Computed values

With r2SCAN+rVV10, we obtain for GaBa3As (space group #12) (remark: elastically unstable) a crystal density of 4.94 g/cc.